Computed values

BiInPd2Sn (C2/m, monoclinic) / r2SCAN+SOC / DOS within ~0.4 eV of EF: 0.400 states/eV per atom
B12Hf (Fm-3m, cubic), Ga replacing B, 8.33% Ga / HSEsol / DOS within ~0.4 eV of EF: 0.102 states/eV per atom
Rh3W (P6_3/mmc, hexagonal), Ga replacing W, 8.33% Ga / r2SCAN+SOC / DOS within ~0.4 eV of EF: 0.670 states/eV per atom
InNi2Sn (Pmm2, orthorhombic), Cu replacing Ni (site 1 of 4), 1 in 12 / DFT-r2SCAN (remark: doubtful: the average over energy may be far from the value at the Fermi level itself, and can even change the other way) / DOS within ~0.4 eV of EF: 0.467 states/eV per atom
Pd4Ti3 (R-3, rhombohedral), Co replacing Pd (8-fold site), 1 in 16 / vdW-DF3-opt1 / DOS within ~0.4 eV of EF: 1.084 states/eV per atom
Ba2CuPtSb2 (P-6m2, hexagonal), neutral C interstitial, 24-atom cell / r2SCAN+SOC / DOS within ~0.4 eV of EF: 0.315 states/eV per atom
anti-CdI2-type OTi2 (P-3m1, trigonal) / DFT-HSE06 / DOS within ~0.4 eV of EF: 0.262 states/eV per atom
Cu3O5Sr2 (Cmmm, orthorhombic), Ag replacing Sr, 1 in 8 / DFT-PBEsol / DOS within ~0.4 eV of EF: 0.298 states/eV per atom
Ca3Co4Si4 (I-42m) / DFT-PBEsol / DOS within ~0.4 eV of EF: 0.536 states/eV per atom
SrZn2 (P6_3/mmc, hexagonal), Al replacing Zn (6-fold site), 1 in 24 / DFT-HSE06 / DOS within ~0.4 eV of EF: 0.428 states/eV per atom
Al3Hf2Ni (P6_3/mmc, hexagonal), neutral Al-on-Ni antisite defect, 36-atom cell / HSEsol / DOS within ~0.4 eV of EF: 0.568 states/eV per atom
Hf3VZn8 (Cm, monoclinic) / DFT-r2SCAN / DOS within ~0.4 eV of EF: 0.455 states/eV per atom / spin polarisation in the vicinity of the Fermi level: -10.21 % / max. atomic spin moment ms: 2.648 μB
tetragonal Si2Y, Mg replacing Si, 1 in 20 / DFT-HSE06 / DOS within ~0.4 eV of EF: 0.344 states/eV per atom
NiTa2V3 (R-3m, rhombohedral) / DFT (LDA) / DOS within ~0.4 eV of EF: 1.165 states/eV per atom
AuCu4Sn (F-43m, cubic), neutral Au monovacancy, 24-atom cell / DFT-HSE06 / DOS within ~0.4 eV of EF: 0.314 states/eV per atom
Hf2Sc7 (P-31m, trigonal), Y replacing Sc (next to 2 Hf and 10 Sc), 4.76% Y / WC / DOS within ~0.4 eV of EF: 1.620 states/eV per atom
Mg14NiSn (P-6m2, hexagonal), neutral B interstitial, 32-atom cell / DFT-HSE06 / DOS within ~0.4 eV of EF: 0.320 states/eV per atom
Fe2SnU2 (P4/mbm, tetragonal), In replacing Sn, 16.7% In / r2SCAN+SOC (remark: doubtful: the average over energy may be far from the value at the Fermi level itself, and can even change the other way) / DOS within ~0.4 eV of EF: 1.350 states/eV per atom
Mo4TaW3 (Pmmm, orthorhombic), neutral W monovacancy (site 1 of 2), 32-atom cell / HISS / DOS within ~0.4 eV of EF: 0.412 states/eV per atom
LaNiGe3 (I4mm), Sb substituting for Ge (5-fold site), 1 in 15 / DFT (LDA) / DOS within ~0.4 eV of EF: 0.314 states/eV per atom
C2N2NbZr3 (R-3m, rhombohedral), neutral Zr-on-Nb antisite defect, 32-atom cell / DFT-PBEsol / DOS within ~0.4 eV of EF: 0.303 states/eV per atom
Mg5Sc6Al (Cmmm), neutral H interstitial, 36-atom cell / HSE12s / DOS within ~0.4 eV of EF: 0.686 states/eV per atom
MnFe2Pd4Ni5 (P4mm) / DFT-r2SCAN / DOS within ~0.4 eV of EF: 0.578 states/eV per atom / spin polarisation in the vicinity of the Fermi level: -50.35 % / max. atomic spin moment ms: 3.892 μB
Ga8Ru3Y3 (C2/m, monoclinic), Ca replacing Y (16-fold site), 1 in 6 / DFT-PBEsol / DOS within ~0.4 eV of EF: 0.524 states/eV per atom